{"compound": "Y3SiTe2", "space_group": "#71", "method": "PBEsol + spin-orbit coupling", "electrical resistivity along the a axis at 300 K [μΩ cm]": 24, "electrical resistivity along the b axis at 300 K [μΩ cm]": 21, "ρ_c(300 K) [μΩ cm]": 28}
{"compound": "Ag4CdGe2S7", "space_group": "#9", "method": "DFT-r2SCAN", "remark": "signs depend on the cell's orientation", "linear electro-optic coefficient r13 [pm/V]": -3.23, "linear electro-optic coefficient r21 [pm/V]": 3.21, "linear electro-optic coefficient r51 [pm/V]": -3.01, "linear electro-optic coefficient r33 [pm/V]": 2.83, "linear electro-optic coefficient r62 [pm/V]": 2.27, "linear electro-optic coefficient r11 [pm/V]": -1.85}
{"compound": "FeIn2AlO6", "space_group": "#146", "method": "r2SCAN+U", "average on-site force constant of Fe [N/m]": 245, "average on-site force constant of In [N/m]": 274, "average on-site force constant of Al [N/m]": 264, "average on-site force constant of O [N/m]": 212}
{"compound": "YAgMgF6", "space_group": "#102", "method": "DFT-r2SCAN", "ε_s": 7}